DFT results

formula  space group  system  method  surface energy σ [J/m²]
PbGeTe₂  R3m  (213̄4) facet  r2SCAN+rVV10  0.41